{"formula": "rhombohedral Zr3W3Sb4Te10", "sg": "R3m", "case": "carriers: electrons", "xc": "HSE06", "HSE06 minimum same-k energy spacing from the lowest conduction band to the next near the conduction band minimum (up to 5 eV) [eV]": 0.08, "HSE06-calculated limited DOS effective mass of electrons [m_e]": 0.85}
{"formula": "half-Heusler ZrNiGe", "sg": "F-43m", "xc": "HSE06", "HSE06 minimum same-k energy spacing from the lowest conduction band to the next near the conduction band minimum (up to 5 eV) [eV]": 1.82}
{"formula": "MoSe2", "sg": "P-6m2", "case": "carriers: electrons", "xc": "HSE06", "HSE06 minimum same-k energy spacing from the lowest conduction band to the next near the conduction band minimum (up to 5 eV) [eV]": 0.72}
{"formula": "cubic Y4C3", "sg": "I-43d", "xc": "HSE06", "HSE06 minimum same-k energy spacing from the lowest conduction band to the next near the conduction band minimum (up to 5 eV) [eV]": 0.00, "HSE06-calculated limited DOS effective mass of electrons [m_e]": 0.71}
{"formula": "rhombohedral KPt2S3", "sg": "R-3m", "xc": "HSE06", "HSE06 minimum same-k energy spacing from the lowest conduction band to the next near the conduction band minimum (up to 5 eV) [eV]": 0.56, "HSE06-calculated limited DOS effective mass of electrons [m_e]": 1.14}
{"formula": "HgS", "sg": "Pnma", "xc": "HSE06", "HSE06 minimum same-k energy spacing from the lowest conduction band to the next near the conduction band minimum (up to 5 eV) [eV]": 0.00}
{"formula": "Hg3V2O6", "sg": "P-1", "case": "carriers: electrons", "xc": "HSE06", "HSE06 minimum same-k energy spacing from the lowest conduction band to the next near the conduction band minimum (up to 5 eV) [eV]": 0.07}
{"formula": "tetragonal BaCd2As2", "sg": "I4/mmm", "case": "carriers: both", "xc": "HSE06", "HSE06 minimum same-k energy spacing from the lowest conduction band to the next near the conduction band minimum (up to 5 eV) [eV]": 0.89, "minimum effective mass of holes over all directions at the HSE06 level [m_e]": 0.06, "mh* in the heaviest direction (HSE06) [m_e]": 0.92, "assured HSE06 hole DOS effective mass [m_e]": 0.32, "valence-band Nv*K* at the HSE06 level": 3.2, "assured p-type complexity factor at the HSE06 level": 3.2}
{"formula": "trigonal Tl2SrTe2", "sg": "P-3m1", "xc": "HSE06", "HSE06 minimum same-k energy spacing from the lowest conduction band to the next near the conduction band minimum (up to 5 eV) [eV]": 1.19, "larger of the average electron and hole effective masses in HSE06 [m_e]": 0.41}
{"formula": "monoclinic Li2TiS3", "sg": "C2/m", "xc": "HSE06", "HSE06 minimum same-k energy spacing from the lowest conduction band to the next near the conduction band minimum (up to 5 eV) [eV]": 0.28, "HSE06-calculated limited DOS effective mass of electrons [m_e]": 1.02}
{"formula": "In2Se3", "sg": "Cm", "case": "carriers: both", "xc": "HSE06", "HSE06 minimum same-k energy spacing from the lowest conduction band to the next near the conduction band minimum (up to 5 eV) [eV]": 0.13, "minimum effective mass of holes over all directions at the HSE06 level [m_e]": 0.51, "mh* in the heaviest direction (HSE06) [m_e]": 3.74, "assured HSE06 hole DOS effective mass [m_e]": 2.56, "valence-band Nv*K* at the HSE06 level": 4.3, "assured p-type complexity factor at the HSE06 level": 4.0}
{"formula": "tetragonal Be4SiAs2Se3", "sg": "I-4m2", "xc": "HSE06", "HSE06 minimum same-k energy spacing from the lowest conduction band to the next near the conduction band minimum (up to 5 eV) [eV]": 0.36}